DFT results

Crystal	Space group	Case	Functional	Remark	Result
MgCdZnTe3	P3m1	-	PBE	-	a-axis lattice constant 4.547 angstrom; lattice parameter c 22.37 angstrom; ρ 4.849 g/cc; mean NN distance 2.756 angstrom
Ga1 Hf1 O6 Ta1	P4<sub>2</sub>nm	at 7.5 GPa	SevenNet-0 (machine-learned potential)	-	mean atomic volume 11.3 Å³/atom
Se1 Te1 Ti1	-	freestanding sheet, cell parameters taken from HfSeTe	LDA	doubtful	average DOS within approximately ±0.2 eV of the Fermi level 0.294 states/eV per atom
HfSnC2	P3m1	-	WC	doubtful: it includes the strain energy of another functional's geometry	formation energy from the elements 0.21 eV atom⁻¹
GaAlAs2	P3m1	at 1.5 GPa	PBE+D3(BJ)	-	theoretical band gap 1.10 eV
Br1 Cu1 Te2	-	freestanding sheet	PBEsol	-	minimum optical phonon frequency ω<sub>min</sub> at the Γ point (imaginary modes negative) 37.59 1/cm
Ca3 Se1 Te2	P-6m2	-	PBE	-	incompressibility 39 GPa
ordered Ta<sub>0.5</sub>Nb<sub>0.5</sub>As<sub>0.5</sub>P<sub>0.5</sub>	Imm2	+2.4% biaxial strain parallel to (001)	PET-OMAD-S (machine-learned potential)	-	ΔE vs. the undeformed cell 17.35 meV/atom; mean in-plane stress σ<sub>∥</sub> (positive = tensile) 7.142 GPa